Relaxed structures from a DFT study of these cases:
- C on O's site with added H near the interface of amorphous SiO2 on β-Ga2O3(-201)
- C on O's site near the interface of amorphous SiO2 on β-Ga2O3(-201)

They can include metastable forms and reference structures, such as a clean host or a free molecule. Learned potentials proposed many of the starting structures, and made any amorphous part.

A periodic cell (CGa60HO155Si33, net moment 1 μB), relaxed in r2SCAN:
250
Lattice="10.5862 0 0 0.3246 10.5813 0 0 0 27.0751" pbc="T T T"
Ga 4.108 6.846 0.304
Ga 8.003 0.6 0.375
Ga 10.275 2.894 0.642
Ga 1.771 4.769 0.684
O 9.795 1.11 0.832
O 3.526 5.171 0.835
O 5.835 7.18 0.897
O 8.059 9.399 0.889
O 8.976 6.541 1.046
O 1.44 3.033 1.113
O 2.078 0.334 1.218
Ga 6.386 8.845 1.323
O 10.77 8.89 1.257
O 6.951 1.648 1.411
O 3.043 8.008 1.376
O 4.128 2.384 1.476
O 6.308 4.479 1.456
O 5.144 10.119 1.516
O 9.081 3.866 1.571
O 0.843 5.984 1.678
Ga 4.571 4.094 2.216
Ga 0.164 0.082 2.277
Ga 5.327 1.217 2.342
Ga 7.454 3.242 2.309
Ga 6.599 6.109 2.324
Ga 9.047 8.461 2.266
Ga 2.486 2.1 2.405
Ga 1.49 7.548 2.426
Ga 3.537 9.612 2.414
Ga 9.705 5.465 2.535
O 7.216 7.998 2.971
O 0.801 1.53 3.308
O 1.722 9.314 3.32
O 9.535 10.056 3.254
O 2.994 3.681 3.4
O 7.968 5.313 3.448
O 5.094 5.68 3.383
O 10.057 7.288 3.41
O 3.499 0.746 3.457
O 5.795 2.876 3.458
O 6.379 0.097 3.631
O 8.546 2.278 3.651
O 0.146 4.381 3.728
O 4.554 8.537 3.667
O 2.336 6.532 3.779
Ga 8.046 0.606 4.168
Ga 10.24 2.684 4.202
Ga 1.857 4.819 4.236
Ga 4.06 6.872 4.26
Ga 6.212 9.041 4.257
Ga 1.561 9.412 5.215
Ga 3.423 0.933 5.303
Ga 5.608 3.077 5.268
Ga 7.79 5.221 5.294
Ga 9.951 7.32 5.281
O 1.05 7.759 5.842
O 3.234 9.832 5.84
O 5.104 1.403 5.872
O 7.297 3.55 5.867
O 9.478 5.652 5.891
O 0.068 0.036 5.967
O 7.897 0.718 6.044
O 6.598 6.413 6.022
O 8.733 8.513 5.972
O 2.265 2.143 6.07
O 10.102 2.816 6.071
O 4.452 4.25 6.083
O 1.69 4.913 6.099
O 3.865 7.024 6.101
O 6.027 9.161 6.078
Ga 9.412 10.036 7.01
Ga 6.109 0.362 7.121
Ga 0.711 1.548 7.064
Ga 8.313 2.457 7.082
Ga 2.899 3.666 7.114
Ga 10.516 4.544 7.11
Ga 5.067 5.788 7.096
Ga 2.095 6.662 7.08
Ga 7.215 7.929 7.095
Ga 4.251 8.797 7.109
O 9.541 1.181 8.039
O 3.289 5.407 8.112
O 0.552 6.076 8.138
O 5.464 7.546 8.087
O 2.713 8.183 8.112
O 7.628 9.684 8.069
O 4.873 10.349 8.117
O 6.77 1.89 8.162
O 1.102 3.312 8.158
O 8.951 3.963 8.164
O 10.452 8.929 8.196
O 1.725 0.467 8.296
O 6.105 4.729 8.339
O 8.264 6.833 8.295
O 3.914 2.61 8.375
Ga 9.958 7.286 8.835
Ga 1.536 9.375 8.848
Ga 7.786 5.173 8.913
Ga 3.388 0.935 8.97
Ga 5.584 3.071 8.969
Ga 9.449 1.221 9.889
Ga 5.271 7.686 9.942
Ga 7.457 9.826 9.943
Ga 0.94 3.416 10.038
Ga 3.128 5.526 9.959
O 9.228 10.107 10.32
H 7.893 3.013 10.361
O 6.99 8.106 10.401
O 0.523 1.709 10.528
O 4.812 5.99 10.473
O 2.618 3.891 10.614
O 2.033 6.772 10.749
O 9.823 7.282 10.696
O 4.196 8.935 10.68
O 1.336 9.402 10.684
O 6.017 0.369 10.842
O 3.204 1.143 10.79
O 5.543 3.259 10.844
O 7.651 5.237 10.805
O 10.342 4.552 10.969
C 8.264 2.269 11.061
Ga 7.963 7.072 11.618
Ga 10.237 9.143 11.616
Ga 0.517 6.171 11.673
Ga 2.703 8.376 11.725
Ga 5.715 4.959 11.813
Ga 1.502 0.703 11.902
Ga 6.406 1.848 12.041
Ga 3.564 2.815 11.986
Ga 4.668 10.458 11.955
Ga 8.748 4.241 12.116
O 8.643 8.662 12.48
O 10.366 0.181 12.611
O 6.358 6.506 12.64
O 2.94 10.007 12.69
O 4.754 1.594 12.818
O 0.69 7.858 12.83
Ga 9.093 1.418 12.859
O 1.943 2.312 12.917
O 4.193 4.434 12.855
O 1.417 5.163 13.018
O 8.951 5.98 12.995
O 3.638 7.297 13
O 6.972 3.755 13.218
O 5.697 9.393 13.192
O 7.482 0.752 13.41
O 9.683 3.094 13.355
Ga 3.088 5.699 13.605
Ga 7.477 9.524 13.568
Ga 0.855 3.532 13.729
Ga 5.363 7.661 13.719
Si 8.398 6.611 14.472
Si 0.553 7.901 14.464
O 7.367 7.877 14.563
Si 6.975 3.906 14.877
O 0.868 9.404 14.927
O 1.653 6.869 15.059
O 9.77 7.263 15.071
O 7.789 5.29 15.222
O 0.724 4.194 15.438
O 4.802 7.251 15.399
O 7.647 2.579 15.543
O 5.483 3.996 15.534
O 9.233 0.386 15.625
O 3.123 5.162 15.659
Si 1.483 5.502 15.948
Si 0.47 10.451 16.088
O 1.117 1.164 16.288
Si 8.084 1.274 16.386
O 3.209 2.794 16.429
Si 4.15 4.101 16.422
Si 4.824 8.049 16.761
O 3.88 9.393 16.837
O 6.825 0.368 16.878
O 6.35 8.495 17.151
Si 2.082 2.019 17.298
O 0.92 5.943 17.37
O 0.513 9.553 17.422
O 8.88 1.717 17.714
O 4.438 4.579 17.949
O 4.211 7.153 17.986
Si 6.725 9.815 17.996
O 2.971 1.066 18.227
O 8.066 4.149 18.167
O 1.256 2.973 18.324
Si 3.784 10.127 18.293
Si 10.727 6.285 18.749
O 9.106 6.442 18.68
Si 4.835 5.921 18.808
O 6.438 6.133 18.789
O 5.339 10.161 18.824
Si 8.413 2.734 18.858
Si 0.983 9.214 18.932
O 7.975 9.552 19.006
Si 7.867 5.475 19.081
O 2.572 9.437 19.148
O 0.72 7.67 19.294
O 7.037 2.21 19.55
Si 0.581 3.463 19.727
O 0.495 5.075 19.742
O 10.541 10.116 19.819
O 9.675 2.845 19.858
O 4.277 5.917 20.326
Si 8.992 9.817 20.251
O 7.869 4.991 20.624
Si 6.929 1.568 21.047
O 8.104 0.478 21.095
O 1.37 3.075 21.058
O 5.487 0.88 21.286
O 9.086 8.575 21.291
O 3.305 10.296 21.712
Si 4.372 5.605 21.932
Si 7.281 4.369 22.007
O 3.531 2.317 22.134
O 7.312 2.75 22.074
Si 4.122 0.833 22.154
O 5.715 4.735 22.155
Si 2.322 3.351 22.329
O 3.01 4.812 22.336
O 0.873 8.806 22.52
Si 9.81 8.677 22.748
Si 2.153 9.792 22.805
O 4.503 6.892 22.91
O 8.255 4.94 23.151
O 1.179 0.601 23.282
O 9.27 10.029 23.481
O 9.306 7.367 23.559
O 4.518 0.547 23.695
O 1.472 3.104 23.714
O 3.051 9.202 24.009
Si 8.262 6.237 24.119
O 6.723 6.652 24.249
Si 0.924 1.729 24.388
Si 5.214 7.2 24.37
O 5.526 8.785 24.615
Si 4.392 9.906 24.634
O 9.932 1.611 24.745
Si 8.998 0.253 24.883
O 8.721 5.806 25.59
O 4.276 6.702 25.573
O 7.681 0.732 25.655
O 1.682 1.426 25.803
O 9.926 9.695 25.889
O 4.084 10.462 26.123
O 0.237 7.228 26.295
O 1.802 9.377 26.321
Si 2.261 0.167 26.664
O 10.716 4.632 26.7
Si 0.371 8.779 26.682
Si 9.791 6.039 26.756

A periodic cell (CGa60HO155Si33, charge +1), relaxed in r2SCAN:
250
Lattice="10.5862 0 0 0.3246 10.5813 0 0 0 27.0751" pbc="T T T"
Ga 4.097 6.818 0.304
Ga 7.992 0.589 0.358
Ga 10.263 2.887 0.632
Ga 1.765 4.752 0.681
O 9.779 1.105 0.825
O 3.515 5.153 0.86
O 5.822 7.166 0.892
O 8.05 9.388 0.873
O 8.979 6.546 1.044
O 1.42 3.027 1.133
O 2.06 0.328 1.213
O 10.768 8.884 1.247
Ga 6.377 8.834 1.295
O 6.938 1.637 1.393
O 3.029 7.99 1.368
O 4.111 2.375 1.472
O 6.295 4.473 1.456
O 5.13 10.103 1.499
O 9.068 3.862 1.56
O 0.834 5.966 1.678
Ga 4.563 4.078 2.221
Ga 9.037 8.444 2.245
Ga 0.149 0.074 2.265
Ga 5.315 1.205 2.319
Ga 7.442 3.229 2.289
Ga 6.585 6.103 2.322
Ga 2.472 2.086 2.403
Ga 1.474 7.537 2.417
Ga 3.52 9.598 2.393
Ga 9.696 5.452 2.525
O 7.202 7.993 2.959
O 9.523 10.041 3.243
O 0.785 1.511 3.316
O 1.708 9.3 3.316
O 3.475 0.726 3.441
O 5.785 2.865 3.448
O 2.986 3.657 3.419
O 7.964 5.323 3.443
O 5.089 5.668 3.395
O 10.056 7.279 3.4
O 6.36 0.097 3.614
O 8.531 2.272 3.638
O 10.707 4.375 3.741
O 4.528 8.535 3.666
O 2.319 6.521 3.777
Ga 8.032 0.596 4.141
Ga 10.224 2.67 4.197
Ga 1.84 4.806 4.22
Ga 4.043 6.865 4.245
Ga 6.192 9.041 4.229
Ga 1.544 9.403 5.201
Ga 3.381 0.932 5.275
Ga 5.601 3.057 5.258
Ga 7.78 5.211 5.277
Ga 9.949 7.302 5.261
O 5.061 1.386 5.842
O 1.043 7.747 5.84
O 7.286 3.55 5.855
O 9.455 5.653 5.916
O 3.204 9.835 5.855
O 0.058 0.022 5.98
O 7.886 0.701 6.019
O 6.588 6.395 6.03
O 8.729 8.485 5.957
O 2.223 2.124 6.072
O 10.072 2.801 6.072
O 4.448 4.229 6.093
O 1.669 4.903 6.092
O 3.855 7.021 6.095
O 6.014 9.158 6.057
Ga 9.405 10.024 6.987
Ga 6.087 0.356 7.075
Ga 0.669 1.536 7.083
Ga 8.291 2.438 7.07
Ga 2.873 3.649 7.08
Ga 10.496 4.525 7.094
Ga 5.055 5.779 7.083
Ga 2.081 6.657 7.064
Ga 7.213 7.909 7.061
Ga 4.24 8.791 7.078
O 6.677 1.93 8.036
O 7.647 9.656 8.01
O 9.496 1.168 8.072
O 3.274 5.402 8.082
O 5.462 7.572 8.073
O 2.716 8.173 8.139
O 4.879 10.327 8.138
O 1.065 3.294 8.151
O 8.941 3.939 8.185
O 0.551 6.04 8.164
O 10.456 8.873 8.156
O 1.686 0.466 8.338
O 3.845 2.598 8.373
O 6.067 4.75 8.375
O 8.22 6.825 8.355
Ga 9.941 7.252 8.823
Ga 1.504 9.361 8.845
Ga 5.517 3.075 8.939
Ga 7.768 5.13 8.92
Ga 3.369 0.911 8.95
Ga 3.068 5.576 9.9
Ga 5.238 7.816 9.893
Ga 7.63 9.763 9.851
Ga 9.344 1.229 9.966
Ga 0.876 3.427 10.007
H 7.352 2.659 10.135
O 9.383 10.007 10.255
O 4.717 6.146 10.446
O 6.599 0.73 10.548
O 6.952 8.182 10.457
O 0.405 1.759 10.585
O 2.526 3.966 10.6
O 1.996 6.822 10.737
O 9.782 7.249 10.708
O 4.221 9.054 10.748
O 1.362 9.437 10.707
O 3.212 1.153 10.796
C 7.627 1.819 10.767
O 5.291 3.38 10.803
O 7.608 5.14 10.847
O 10.287 4.533 11.024
Ga 7.952 7.077 11.614
Ga 10.258 9.139 11.645
Ga 5.616 5.056 11.674
Ga 0.507 6.173 11.653
Ga 2.689 8.403 11.721
Ga 3.625 2.869 11.842
Ga 1.46 0.746 11.871
Ga 4.536 10.498 12.105
Ga 8.75 4.267 12.178
Ga 6.558 2.01 12.416
O 8.635 8.678 12.486
O 6.342 6.505 12.613
O 10.373 0.161 12.665
O 4.83 1.582 12.766
O 0.673 7.866 12.844
O 2.854 10.037 12.754
O 2 2.331 12.867
O 4.209 4.463 12.86
O 1.408 5.191 13
O 8.93 5.989 13.034
O 3.611 7.325 13
O 5.685 9.411 13.168
O 9.689 2.996 13.296
O 7.051 3.705 13.328
O 7.507 0.724 13.61
Ga 9.264 1.22 13.559
Ga 0.883 3.535 13.647
Ga 3.085 5.707 13.594
Ga 7.453 9.496 13.577
Ga 5.342 7.655 13.696
Si 8.4 6.638 14.501
Si 0.557 7.904 14.475
O 7.332 7.869 14.555
Si 7.015 3.943 14.981
O 0.896 9.405 14.954
O 1.63 6.849 15.061
O 9.751 7.332 15.09
O 7.824 5.323 15.284
O 0.727 4.163 15.373
O 4.794 7.261 15.385
O 9.39 0.589 15.533
O 7.693 2.613 15.637
O 5.514 4.03 15.58
O 3.12 5.16 15.659
Si 1.472 5.464 15.93
Si 0.589 10.472 16.111
O 1.256 1.143 16.312
Si 8.147 1.299 16.446
O 3.272 2.801 16.44
Si 4.164 4.136 16.449
Si 4.853 8.049 16.754
O 3.929 9.41 16.831
O 6.956 0.295 16.859
O 6.395 8.469 17.118
Si 2.182 2.025 17.344
O 0.888 5.878 17.347
O 0.464 9.61 17.443
O 8.971 1.682 17.76
O 4.428 4.606 17.974
O 4.255 7.173 17.996
Si 6.794 9.759 17.995
O 8.136 4.121 18.181
O 3.094 1.089 18.265
O 1.311 2.961 18.336
Si 3.847 10.129 18.299
Si 10.75 6.264 18.749
O 9.131 6.425 18.708
Si 4.86 5.939 18.835
O 6.469 6.101 18.781
O 5.411 10.124 18.811
Si 8.484 2.718 18.901
Si 0.998 9.223 18.939
O 8.035 9.492 19.001
Si 7.897 5.447 19.098
O 2.588 9.466 19.107
O 0.765 7.663 19.23
O 7.095 2.183 19.544
Si 0.649 3.459 19.751
O 0.552 5.071 19.75
O 9.745 2.833 19.893
O 10.566 10.096 19.856
O 4.306 5.947 20.348
Si 9.015 9.777 20.277
O 7.887 4.951 20.632
Si 6.931 1.546 21.043
O 8.083 0.429 21.099
O 1.462 3.056 21.055
O 5.465 0.902 21.235
O 9.118 8.53 21.301
O 3.305 10.306 21.714
Si 7.292 4.344 22.023
Si 4.394 5.611 21.956
O 7.319 2.724 22.071
Si 4.144 0.816 22.17
O 5.73 4.725 22.157
O 3.562 2.303 22.257
Si 2.354 3.346 22.371
O 3.035 4.811 22.35
O 0.892 8.795 22.536
Si 9.832 8.647 22.766
Si 2.168 9.788 22.823
O 4.526 6.895 22.933
O 8.267 4.915 23.162
O 1.196 0.594 23.31
O 9.271 10.002 23.473
O 9.328 7.337 23.572
O 4.626 0.452 23.665
O 1.444 3.114 23.716
O 3.083 9.191 24.008
Si 8.272 6.215 24.13
O 6.737 6.64 24.247
Si 0.901 1.736 24.392
Si 5.222 7.165 24.41
O 9.904 1.606 24.715
O 5.516 8.736 24.744
Si 4.417 9.887 24.655
Si 8.987 0.238 24.871
O 7.666 0.708 25.64
O 8.721 5.788 25.602
O 4.274 6.613 25.579
O 1.632 1.449 25.824
O 9.931 9.692 25.881
O 4.066 10.524 26.101
O 0.243 7.222 26.29
O 1.807 9.381 26.307
Si 2.243 0.185 26.655
O 10.718 4.623 26.696
Si 0.378 8.776 26.671
Si 9.799 6.034 26.757

A periodic cell (CGa60HO155Si33, charge +1), relaxed in r2SCAN:
250
Lattice="10.5862 0 0 0.3246 10.5813 0 0 0 27.0751" pbc="T T T"
Ga 4.108 6.828 0.311
Ga 8.008 0.588 0.371
Ga 10.278 2.887 0.636
Ga 1.777 4.754 0.689
O 9.796 1.105 0.836
O 3.529 5.156 0.859
O 5.832 7.165 0.907
O 8.061 9.386 0.883
O 8.99 6.541 1.048
O 1.436 3.026 1.137
O 2.077 0.323 1.224
Ga 6.389 8.832 1.308
O 10.784 8.877 1.254
O 6.956 1.632 1.415
O 3.045 7.991 1.387
O 4.125 2.373 1.482
O 6.307 4.473 1.467
O 5.144 10.102 1.52
O 9.086 3.859 1.573
O 0.851 5.968 1.688
Ga 4.572 4.08 2.223
Ga 9.056 8.438 2.242
Ga 0.175 0.069 2.266
Ga 5.329 1.204 2.334
Ga 7.458 3.232 2.3
Ga 6.596 6.101 2.337
Ga 2.488 2.087 2.414
Ga 1.489 7.536 2.433
Ga 3.536 9.597 2.414
Ga 9.713 5.454 2.534
O 7.219 7.989 2.971
O 9.546 10.036 3.239
O 0.809 1.506 3.323
O 1.728 9.302 3.33
O 3.004 3.659 3.431
O 5.101 5.665 3.414
O 10.071 7.284 3.405
O 3.497 0.732 3.465
O 5.796 2.864 3.454
O 7.976 5.316 3.45
O 6.371 0.093 3.638
O 8.547 2.271 3.65
O 0.149 4.373 3.741
O 4.545 8.529 3.684
O 2.33 6.524 3.8
Ga 8.056 0.584 4.13
Ga 10.245 2.671 4.186
Ga 1.861 4.806 4.245
Ga 6.21 9.03 4.241
Ga 4.055 6.863 4.27
Ga 1.576 9.412 5.22
Ga 3.423 0.93 5.304
Ga 5.612 3.07 5.254
Ga 7.802 5.219 5.291
Ga 9.963 7.33 5.267
O 5.101 1.403 5.879
O 7.3 3.547 5.854
O 9.489 5.666 5.881
O 1.051 7.769 5.867
O 3.242 9.832 5.869
O 0.098 0.034 6.005
O 7.928 0.683 6.004
O 8.751 8.513 5.985
O 2.3 2.131 6.139
O 10.125 2.808 6.065
O 4.468 4.225 6.127
O 1.703 4.907 6.117
O 6.609 6.398 6.051
O 3.863 7.013 6.122
O 6.027 9.144 6.075
Ga 6.131 0.315 7.05
Ga 8.366 2.442 7.011
Ga 9.429 10.045 7.015
Ga 0.713 1.548 7.099
Ga 10.53 4.563 7.09
Ga 5.068 5.782 7.104
Ga 2.099 6.666 7.094
Ga 7.228 7.927 7.084
Ga 4.248 8.79 7.136
Ga 2.916 3.664 7.151
O 9.528 1.195 8.068
O 6.841 1.812 8.053
O 8.941 4.028 8.09
O 3.287 5.397 8.15
O 0.559 6.083 8.145
O 5.453 7.523 8.114
O 2.702 8.194 8.137
O 7.618 9.664 8.072
O 4.898 10.345 8.14
O 1.109 3.309 8.174
O 8.265 6.877 8.311
O 10.434 8.965 8.251
O 1.73 0.496 8.35
O 6.105 4.712 8.354
O 3.978 2.631 8.492
Ga 5.727 2.991 8.836
Ga 9.971 7.296 8.826
Ga 7.773 5.224 8.896
Ga 1.529 9.401 8.86
Ga 3.411 0.932 8.979
H 8.384 3.365 9.837
Ga 9.197 1.307 9.936
Ga 7.369 9.809 9.924
Ga 0.898 3.375 10.034
Ga 3.123 5.473 9.996
Ga 5.249 7.617 9.968
O 9.099 10.183 10.406
O 4.833 5.887 10.513
O 6.937 8.112 10.458
O 0.299 1.746 10.603
O 2.588 3.83 10.64
C 8.018 2.77 10.674
O 6.492 2.943 10.662
O 9.83 7.316 10.692
O 4.154 8.86 10.709
O 1.296 9.434 10.706
O 3.106 1.119 10.802
O 7.576 5.379 10.784
O 2.037 6.739 10.782
O 5.948 0.296 10.93
O 10.366 4.575 10.961
Ga 7.99 7.065 11.6
Ga 10.182 9.161 11.586
Ga 0.494 6.169 11.696
Ga 2.653 8.335 11.768
Ga 1.405 0.646 11.853
Ga 5.829 5.005 11.889
Ga 4.595 10.404 11.936
Ga 8.764 4.094 11.982
Ga 3.379 2.768 12.065
Ga 6.367 1.713 12.166
O 8.651 8.62 12.521
O 10.341 0.116 12.678
O 4.226 4.372 12.746
O 6.375 6.531 12.745
O 2.89 9.985 12.698
O 4.666 1.617 12.779
O 0.697 7.846 12.831
O 1.828 2.258 12.973
O 1.431 5.129 13.029
O 8.947 5.905 12.959
O 3.636 7.252 13.029
O 6.87 3.674 13.196
O 5.632 9.414 13.261
O 7.5 0.727 13.351
O 9.635 3.007 13.395
Ga 9.252 1.23 13.54
Ga 7.423 9.464 13.534
Ga 3.118 5.629 13.577
Ga 0.78 3.546 13.756
Ga 5.325 7.667 13.788
Si 8.367 6.58 14.414
Si 0.526 7.883 14.461
O 7.362 7.878 14.595
Si 6.921 3.897 14.846
O 0.81 9.396 14.947
O 9.745 7.219 15.029
O 1.633 6.894 15.089
O 7.748 5.263 15.172
O 9.291 0.559 15.496
O 7.595 2.558 15.509
O 5.446 3.994 15.522
O 0.671 4.213 15.456
O 4.782 7.226 15.457
O 3.096 5.146 15.595
Si 1.459 5.515 15.942
Si 0.503 10.468 16.097
O 1.153 1.16 16.299
Si 8.066 1.31 16.405
O 3.193 2.811 16.425
Si 4.122 4.123 16.418
Si 4.815 8.052 16.8
O 3.883 9.408 16.84
O 6.885 0.316 16.865
O 6.349 8.484 17.167
Si 2.099 2.036 17.325
O 0.941 5.93 17.387
O 0.399 9.618 17.44
O 8.912 1.728 17.692
O 4.392 4.618 17.934
O 4.199 7.19 18.044
Si 6.736 9.792 18.017
O 3.014 1.097 18.238
O 8.062 4.128 18.166
O 1.255 2.976 18.337
Si 3.786 10.145 18.297
Si 10.719 6.284 18.75
O 9.097 6.423 18.665
Si 4.819 5.932 18.831
O 6.425 6.11 18.778
O 5.347 10.165 18.82
Si 8.43 2.724 18.87
Si 0.94 9.243 18.938
O 7.979 9.537 19.026
Si 7.857 5.46 19.078
O 2.53 9.48 19.107
O 0.692 7.691 19.262
O 7.063 2.158 19.532
Si 0.589 3.473 19.748
O 0.489 5.085 19.755
O 9.688 2.835 19.865
O 10.521 10.132 19.853
O 4.271 5.906 20.347
Si 8.978 9.8 20.291
O 7.86 4.977 20.618
Si 6.912 1.554 21.047
O 8.067 0.445 21.136
O 1.384 3.082 21.069
O 5.455 0.897 21.254
O 9.094 8.546 21.306
O 3.294 10.294 21.71
Si 7.276 4.363 22.01
Si 4.37 5.601 21.958
O 7.304 2.745 22.056
Si 4.115 0.826 22.159
O 3.522 2.309 22.182
O 5.713 4.729 22.165
Si 2.319 3.35 22.36
O 3.009 4.811 22.363
O 0.88 8.792 22.53
Si 9.82 8.652 22.765
Si 2.156 9.783 22.819
O 4.51 6.891 22.927
O 8.257 4.928 23.149
O 1.183 0.59 23.304
O 9.274 10.005 23.487
O 9.318 7.343 23.574
O 4.558 0.507 23.678
O 1.45 3.103 23.728
O 3.067 9.193 24.011
Si 8.265 6.218 24.129
O 6.729 6.639 24.259
Si 0.91 1.724 24.4
Si 5.219 7.183 24.393
Si 4.404 9.897 24.643
O 9.916 1.602 24.742
O 5.525 8.763 24.671
Si 8.995 0.237 24.885
O 8.725 5.782 25.599
O 4.276 6.664 25.584
O 7.674 0.707 25.656
O 1.656 1.429 25.823
O 9.939 9.689 25.894
O 4.083 10.489 26.116
O 0.247 7.216 26.292
O 1.818 9.367 26.321
Si 2.26 0.168 26.665
O 10.726 4.62 26.704
Si 0.386 8.768 26.677
Si 9.801 6.029 26.755
